Ho5Si3C (space group P63/mcm) | r²SCAN (remark: 4f moments left out) | magnetic moment: 0.0 μB/atom
orthorhombic Rb3Au7 intermetallic (space group #65) | r²SCAN | magnetic moment: 0.0 μB/atom
LaIr3B2 (space group P6/mmm) | HSE | magnetic moment: 0.0 μB/atom
cubic cesium barium antimonide CsBaSb (space group #215) | r²SCAN | magnetic moment: 0.0 μB/atom